ZnSn3O4 in I4mm
functional: optB88-vdW
lowest optical phonon at the zone centre (negative if imaginary): 88.60 cm⁻¹

Zn2Hg6SeSTe6 in R3m
functional: Stillinger-Weber (force field)
lowest optical phonon at the zone centre (negative if imaginary): 39.39 cm⁻¹

Hg₂GaK in F4̄3m, no. 216
functional: PBEsol
lowest optical phonon at the zone centre (negative if imaginary): 56.43 cm⁻¹

VCrSr₂O₆ in P4/mmm, no. 123
functional: PET-OMat-S (machine-learned potential)
remark: not the ground state
lowest optical phonon at the zone centre (negative if imaginary): -214.1 cm⁻¹

Ga₅P₂As₂Sb in R3m, no. 160
functional: GFN1-xTB (tight binding)
lowest optical phonon at the zone centre (negative if imaginary): 23.54 cm⁻¹

Zn₂NiSc in Fm3̄m, no. 225
functional: MACE-MPA-0 (machine-learned potential)
lowest optical phonon at the zone centre (negative if imaginary): 117.3 cm⁻¹

NbWO₄ in Cmmm, no. 65
functional: PET-OMat-S (machine-learned potential)
remark: doubtful: it relaxed to a cell whose proportions differ from the given one's by over 8%
lowest optical phonon at the zone centre (negative if imaginary): 106.3 cm⁻¹

BiSbSeTe₂, isolated sheet
functional: WC
lowest optical phonon at the zone centre (negative if imaginary): 44.39 cm⁻¹

rhombohedral AlF₃, strained +0.75% in shear between [11̄00] and [112̄0]
functional: PBEsol
lowest optical phonon at the zone centre (negative if imaginary): 96.52 cm⁻¹
mean electronic relative permittivity: 1.980
long-wavelength refractive index (mean over directions): 1.407
experiment: unstrained AlF3 (R-3c): refractive index = 1.38 (at 589 nm)

CeSrO₃ in P3m1, no. 156
functional: PBEsol+U
lowest optical phonon at the zone centre (negative if imaginary): 113.2 cm⁻¹

hcp Mg
functional: rVV10
lowest optical phonon at the zone centre (negative if imaginary): 125.7 cm⁻¹

ZnMgO₂ in P3m1, no. 156, uniaxial [112̄0] strain of +3%
functional: r2SCAN
lowest optical phonon at the zone centre (negative if imaginary): 135.9 cm⁻¹
mean electronic relative permittivity: 3.455
long-wavelength refractive index (mean over directions): 1.859